Calculated properties

| crystal | symmetry | system | theory | remark | surface energy [J/m2] |
|---|---|---|---|---|---|
| GaAl2N2P | No. 156 | (11-20) facet, t_film = 6.7 Å | HISS | doubtful: it includes the strain energy of another functional's geometry | 0.81 |
| Sn2AsTe | No. 166 | (11-20) facet, t_film = 8.4 Å | DFT-PBEsol | - | 0.37 |
| Ti2CoGa3 | No. 194 | (10-10) facet, t_film = 13.0 Å | HISS | doubtful: it includes the strain energy of another functional's geometry | 1.58 |
| KZnP | No. 194 | (11-20) facet, t_film = 4.0 Å | DFT-HSE06 | - | 0.45 |
| Rh2Pt7 | No. 162 | (10-10) facet, t_film = 16.5 Å | optB88-vdW | doubtful: it includes the strain energy of another functional's geometry | 2.37 |
| Pt4NiAg | P4/mmm | (101) surface, 10.7 Å film | DFT-r2SCAN | - | 1.80 |
| Pt2GeSi2 | No. 11 | (010) facet, t_film = 5.4 Å | DFT-PBEsol | - | 1.44 |
| In4S3Se3 | C2 | (100) surface, 19.6 Å film | PET-MAD-S 1.6 (machine-learned potential) | - | 0.38 |
| VSnO4 | No. 109 | (110) facet, t_film = 4.6 Å | MACE-MPA-0 (machine-learned potential) | - | 0.89 |
| SnTe3 | P4/nmm | (100) surface, 11.0 Å film | r²SCAN+SOC | doubtful: it includes the strain energy of another functional's geometry | 0.25 |
| Mg3S2Se | Immm | (010) surface, 13.2 Å film | DFT (LDA) | - | 0.53 |
| K2SnBr4 | No. 12 | (001) facet, t_film = 15.7 Å | DFT-r2SCAN | - | 0.15 |
| Mg3Ir2RhIn3 | No. 189 | (10-10) facet, t_film = 19.9 Å | DFT-HSE06 | doubtful: it includes the strain energy of another functional's geometry | 1.37 |
| NbMn4P2 | P42/mnm | (001) surface, 3.6 Å film | PET-OMat-S (machine-learned potential) | - | 2.15 |
| Sc2S2Te | No. 71 | (010) facet, t_film = 10.1 Å | DFT-PBEsol | - | 0.41 |
| In2GaP2Sb | Imm2 | (010) surface, 18.8 Å film | r²SCAN+D3(BJ) | - | 0.86 |
| Fr2Na3I5 | No. 12 | (010) facet, t_film = 9.9 Å | DFT-PBEsol | - | 0.17 |
| TaNbNi | No. 70 | (010) facet, t_film = 8.4 Å | MACE-MPA-0 (machine-learned potential) | - | 2.33 |
| MgHfAs2 | No. 160 | (11-20) facet, t_film = 9.5 Å | DFT (LDA) | doubtful: it includes the strain energy of another functional's geometry | 1.16 |
| Sc4Ir3 | No. 166 | (0001) facet, t_film = 21.9 Å | HSE12s | doubtful: it includes the strain energy of another functional's geometry | 1.14 |
| BaSO4 | No. 62 | (001) facet, t_film = 7.1 Å | DFT-HSE06 | - | 0.33 |
| WPd8 | I4/mmm | (110) surface, 5.8 Å film | EAM (force field) | - | 1.35 |
| Bi2OSF2 | No. 26 | (110) facet, t_film = 3.4 Å | SevenNet-0+D3(BJ) (machine-learned potential) | - | 0.42 |
| In4GaAs4Sb | Cm | (010) surface, 6.5 Å film | DFT-r2SCAN | - | 0.56 |